ωB97X-D3(BJ) run on the transition state of the gas-phase insertion RhH(CO)4 + GeH2 → Rh(GeH3)(CO)4, singlet path finished: absolute frequency of the imaginary mode = 759 cm^-1, C–Ge bond length (additional bond between the reactants) = 2.80 Å, Mayer bond order for the additional inter-reactant C-Ge bond = 0.18, q_Hirshfeld (first reactant fragment) = 0.03 e